| formula | space group | case | theory | remark | result |
|---|---|---|---|---|---|
| Sn₅Sb (0 1 0) | Cm | 9.1 Å thick | PBE | doubtful | density of states within about 0.2 eV of the Fermi level 0.510 states/eV per atom |
| ordered PdSi₀.₅Ge₀.₅ | Pmc2₁ | - | PBEsol | - | density of states within about 0.2 eV of the Fermi level 0.238 states/eV per atom |
| Al₆TaTi (0 1 0) | C2/m | 3.8 Å thick | PBEsol | - | density of states within about 0.2 eV of the Fermi level 0.951 states/eV per atom |
| Ni₂KS₂ (1 0 1) | I4/mmm | 7.3 Å thick | PBE | - | density of states within about 0.2 eV of the Fermi level 0.921 states/eV per atom; spin polarisation near the Fermi level -35.49 %; largest spin moment on one atom 0.564 μB |
| Ru₂YSi₂ (1 0 0) | I4/mmm | 6.2 Å thick | PBEsol | - | density of states within about 0.2 eV of the Fermi level 0.668 states/eV per atom |
| CrMoSi₂ (0 0 1) | P2₁ | 14.1 Å thick | PBE | - | density of states within about 0.2 eV of the Fermi level 0.834 states/eV per atom; spin polarisation near the Fermi level 21.90 %; largest spin moment on one atom 1.425 μB |
| Al₂Ti | - | (010) thin film, ~12 Å thick, outermost Al replaced by Ir | PBEsol | - | density of states within about 0.2 eV of the Fermi level 0.716 states/eV per atom |
| PtAs₂ | C2/m | - | optB88-vdW | - | density of states within about 0.2 eV of the Fermi level 0.347 states/eV per atom |
| orthorhombic PdSi (0 1 0) | - | 6.9 Å thick | LDA | doubtful | density of states within about 0.2 eV of the Fermi level 0.391 states/eV per atom |
| bcc In (1 1 0) | - | 7.9 Å thick | PBEsol | - | density of states within about 0.2 eV of the Fermi level 0.510 states/eV per atom |
| ordered Ga₀.₅Al₀.₅ (1 0 0) | Aem2 | 13.7 Å thick | r2SCAN+D3(BJ) | doubtful | density of states within about 0.2 eV of the Fermi level 0.190 states/eV per atom |
| ZrTaN2 | P-3m1 | - | PBEsol | - | density of states within about 0.2 eV of the Fermi level 0.405 states/eV per atom; mean Fermi velocity 4.954 10⁵ m/s |
| IrAl3 | C2/m | (010) surface, 8.7 Å film | LDA | - | density of states within about 0.2 eV of the Fermi level 0.450 states/eV per atom |
| Al₅Ni (1 0 0) | C2/m | 6.7 Å thick | LDA | - | density of states within about 0.2 eV of the Fermi level 0.466 states/eV per atom |
| HfWN2 | P-6m2 | (11-20) surface, 7.3 Å film | PBEsol | - | density of states within about 0.2 eV of the Fermi level 0.282 states/eV per atom |
| 4H-Cu | P63/mmc | (0001) surface, 4.1 Å film | PW91 | - | density of states within about 0.2 eV of the Fermi level 0.346 states/eV per atom |
| TiGeSi | C2/c | (001) surface, 8.7 Å film | LDA | - | density of states within about 0.2 eV of the Fermi level 0.767 states/eV per atom |
| CsCl-type ScMg | - | - | r²SCAN | - | density of states within about 0.2 eV of the Fermi level 1.069 states/eV per atom; mean Fermi velocity 3.614 10⁵ m/s |
| MoW₆ (1 1 0) | C2/m | 13.0 Å thick | r2SCAN+SOC | - | density of states within about 0.2 eV of the Fermi level 0.585 states/eV per atom |
| ZrGe₂ (0 0 1) | Cmcm | 9.4 Å thick | MS2 | doubtful | density of states within about 0.2 eV of the Fermi level 0.342 states/eV per atom |
| Pd₄S (1 0 0) | P4̄2₁c | 10.1 Å thick | PBE | - | density of states within about 0.2 eV of the Fermi level 0.920 states/eV per atom |
| hcp Pd (0001) | P6₃/mmc | 4.6 Å thick | PBEsol | - | density of states within about 0.2 eV of the Fermi level 2.236 states/eV per atom |
| Fe4CoNi2 | R-3m | (0001) surface, 17.2 Å film | PBE | - | density of states within about 0.2 eV of the Fermi level 1.054 states/eV per atom; spin polarisation near the Fermi level -64.12 %; largest spin moment on one atom 3.002 μB |
| Sn₃Pt₂ (0001) | P6₃/mmc | 19.5 Å thick | PW91 | - | density of states within about 0.2 eV of the Fermi level 0.397 states/eV per atom |